First-principles data

polar orthorhombic HfO2 [Pca21], complex formed by F at the O position and N at the O position (FO–NO), charge -1, spin 1/2, on the O site with 3 Hf at a mean 2.10 Å and the O site with 4 Hf at a mean 2.18 Å, about C1 symmetry, nucleus: Hf with 7 O at 2.04 to 2.24 Å, 3.37 Å from the atom with the most spin / HSE (remark: hardly checked against measurements for such a metal; this charge is never the stable one; the electron may be partly the host's own; the orbital term is left out, and may be large; the isotropic part lacks core polarization) / smallest-magnitude principal value of the ¹⁷⁷Hf hyperfine tensor 30.7 MHz / intermediate-magnitude principal value of the ¹⁷⁷Hf hyperfine tensor 32.9 MHz / largest-magnitude principal value of the ¹⁷⁷Hf hyperfine tensor 34.0 MHz